Calculated properties

BaAg2Br4 (I-42d) by r²SCAN+rVV10 → volume 30.6 Å^3/atom